At the PBEsol level, the band of the Zn-O stretch of OH bonded to Zn (mixed with the Zn-O stretch of O bonded to Si and Zn; one mode per cell) at the reacting site before the step Zn-O-H* + HfCl4 → Zn-O-HfCl3* + HCl (earlier: ZnMe2 binds at O-H and loses Me as CH4, then H2O replaces the grafted group's Me with OH, releasing CH4) on SiO₂(101) (α-cristobalite, 4.9 single silanols/nm²) (in-plane cell area of 1.6 nm²) (remark: not checked against measurements; less sure, as it couples to atoms that were held) shows a per-cell infrared absorption intensity for light polarized normal to the surface of 0.1 km/mol.
According to rev-vdW-DF2, the band of the Mo-F stretch of F bonded to Mo (mixed with the Al-O stretch of OH bonded to two Al; one mode per cell) at the reacting site before the step O-H* + (O)2MoF4* → (O)3MoF3* + HF (earlier: MoF6 binds at O-H and loses F as HF, then the grafted group loses F as HF to another O-H) on hydroxylated α-Al₂O₃(0001) with a bridging OH density of 15.3 nm⁻² (in-plane cell area of 1.4 nm²) (remark: not checked against measurements; less sure, as it couples to atoms that were held) has a per-cell infrared absorption intensity for light polarized normal to the surface of 0.1 km/mol.
At the r²SCAN+rVV10 level, the band of the symmetric N-C stretch of CH3 bonded to N (mixed with the rock of CH3 bonded to N; one mode per cell) at the reacting site after the step Si-H* + Mo(NtBu)2(NMe2)2 → Si-Mo(NtBu)2(NMe2)* + HNMe2 on Si(100)-(2×1)-H phase with all dimers doubly occupied as H–Si–Si–H (in-plane cell area of 1.2 nm²) (remark: not checked against measurements; the product may have lower forms) shows a per-cell infrared absorption intensity for light polarized normal to the surface of 3.7 km/mol.
At the PBEsol level, the band of the torsion of OH bonded to Ga (one mode per cell) at the reacting site after the step O-H* + O-AlMe2* → (O)2AlMe* + CH4 (earlier: AlMe3 monomer binds at O-H and loses Me as CH4) on amorphous InGaZnO4 with 6.9 OH per nm² (1.2 nm² cell) (remark: not checked against measurements; one small patch, and a learned potential made the glass; another conformer than in r2SCAN+rVV10; the product may have lower forms) shows a per-cell infrared absorption intensity for light polarized normal to the surface of 14 km/mol.
At the rev-vdW-DF2 level, the band of the C-H stretch of CH3 bonded to N (the 2nd highest in wavenumber of 3 such; 2 modes per cell) at the reacting site after the step Hf(NMe2)4 → Hf(NMe2)3* + NMe2* on clean germanium (100) surface with p(2×2) dimer buckling (in-plane cell area of 1.3 nm²) (remark: not checked against measurements; the product may have lower forms) shows a per-cell infrared absorption intensity for light polarized normal to the surface of 2.9 km/mol.
At the r²SCAN+rVV10 level, the band of the W-O stretch of O bonded to C and W (mixed with the symmetric W-C stretch of C bonded to O, Ru and two W; one mode per cell) at the reacting site after the step Ru(dmbd)(CO)3 → Ru(dmbd)(CO)2* + CO* (dmbd = 2,3-dimethylbutadiene) on pristine W(110) (in-plane cell area of 1.1 nm²) (remark: not checked against measurements; the product may have lower forms) shows a per-cell infrared absorption intensity for light polarized normal to the surface of 0.2 km/mol.
At the PBEsol level, the band of the O-H stretch of OH bonded to two Hf (the higher in wavenumber of 2 such; one mode per cell) at the reacting site after the step O-H* + O-MoO2Cl* → (O)2MoO2* + HCl (earlier: MoO2Cl2 binds at O-H and loses Cl as HCl) on hydroxylated m-HfO₂(001) (7.6 μ-OH per nm²) (in-plane cell area of 1.1 nm²) (remark: not checked against measurements; the product may have lower forms) shows a per-cell infrared absorption intensity for light polarized normal to the surface of 14 km/mol.
According to r²SCAN+rVV10, the band of the antisymmetric Mo-O stretch of O bonded to Ir and Mo (one mode per cell) at the reacting site after the step MoO2Cl2 → MoO2Cl* + Cl* on pristine Ir(111) (in-plane cell area of 1.0 nm²) (remark: not checked against measurements; the product may have lower forms) has a per-cell infrared absorption intensity for light polarized normal to the surface of 0.0 km/mol.
At the r²SCAN+rVV10 level, the band of the rock of CH3 bonded to N (mixed with the N-C stretch of CH3 bonded to N; the highest in wavenumber of 4 such; one mode per cell) at the reacting site after the step SiMe3(NMe2) → SiMe3* + NMe2* on adsorbate-free hexagonal La₂O₃(0001) (in-plane cell area of 1.2 nm²) (remark: not checked against measurements; the product may have lower forms) shows a per-cell infrared absorption intensity for light polarized normal to the surface of 7.7 km/mol.
According to rev-vdW-DF2, the band of the scissor of NH2 bonded to Si (mixed with the scissor of NH2 bonded to Hf and Si; the higher in wavenumber of 2 such; one mode per cell) at the reacting site after the step N-H* + Hf(NMe2)4 → N-Hf(NMe2)3* + HNMe2 on β-Si3N4(10-10) with 4.5 NH2 and 4.5 NH per nm² (1.3 nm² cell) (remark: not checked against measurements; the product may have lower forms) has a per-cell infrared absorption intensity for light polarized normal to the surface of 7.4 km/mol.
At the PBEsol level, the band of the bend of OH bonded to Si (mixed with the Si-O stretch of OH bonded to Si; the lower in wavenumber of 2 such; one mode per cell) at the reacting site after the step O-H* + SiMe3(NMe2) → O-SiMe3* + HNMe2 on 4H-SiC(0001) surface with each topmost Si atom terminated by one OH group (in-plane cell area of 1.0 nm²) (remark: not checked against measurements; an idealized termination; the product may have lower forms; rough, from few k-points) shows a sum of the two in-plane components of the infrared intensity per cell of 54 km/mol.
At the r²SCAN+rVV10 level, the band of the skeletal bend at Ti bonded to three N and three O (mixed with the motion of the slab's own bonds; 4 modes per cell) on TiN(111) with a full layer of O on the sites of the next N layer and H on one O in three (in-plane cell area of 0.9 nm²) (remark: not checked against measurements; an idealized termination; less sure, as it couples to atoms that were held) shows a per-cell infrared absorption intensity for light polarized normal to the surface of 0.0 km/mol.